Calculated properties

At the PET-OMat-S (machine-learned potential) level, a Ga atom occupying a Zn lattice site in LaIrZn [P31m] (on 1 of 9 sublattice sites) shows a substitution energy of -0.53 eV. At the rev-vdW-DF2 level, a 2D sheet of PtNb2S6 [C2/m] (layer count 2) shows a density of states within about 0.2 eV of the Fermi energy of 0.156 states/eV per atom. At the MACE-MPA-0 (machine-learned potential) level, Zn6SiGe2O12 [P1] shows a polycrystalline shear wave velocity of 2.625 km s⁻¹ and a Debye characteristic temperature from elastic data of 368.8 K. At the optB86b-vdW level, a Bi atom occupying a Zn lattice site in hexagonal zinc telluride [P63mc] (on 1 of 18 sublattice sites) (remark: doubtful: it includes the strain energy of another functional's geometry) shows a substitution energy of 2.34 eV.